Within PBEsol on HSE06 geometries, Ni on Ti's site in rutile TiO2 in P42/mnm (charge +2, spin 1, about Cs symmetry, nucleus: Ni with 6 O at 1.85 to 1.87 Å, part of the defect, 1.86 Å from the atom with the most spin) (remark: not checked against measurements; a lower, rearranged state exists; the ground state is unsure; not a gapped ground state in this method; the sign means little, as η is near 1) is found to have a quadrupole coupling eQVzz/h of ⁶¹Ni of -13.2 MHz. Within PBEsol on HSE06 geometries, a Ni interstitial (Niᵢ) in sapphire (alumina) (charge +2, spin 1, about S6 symmetry, nucleus: Ni with 6 O at 1.97 Å and 2 Al at 2.24 Å, part of the defect and with the most spin) (remark: not checked against measurements) is found to have a quadrupole coupling eQVzz/h of ⁶¹Ni of -0.01 MHz. Within PBEsol on HSE06 geometries, Ni on Si's site in 3C-SiC in F-43m (3C polytype, charge 0, spin 1, about Cs symmetry, nucleus: Ni with 4 C at 1.95 to 1.96 Å, part of the defect and with the most spin) (remark: not checked against measurements) is found to have a quadrupole coupling eQVzz/h of ⁶¹Ni of 33.1 MHz.